Ti5NbRh2 [P-4m2] by PET-OMAD-S (machine-learned potential) -> lowest optical phonon at the zone centre (negative if imaginary) 129.7 cm⁻¹